At the HSE06 level, the Si_In defect in InP shows a closest silicon–phosphorus distance, charge state +1 of 2.32 Å and an off-center distance of the Si dopant, charge state +1 of 0.01 Å.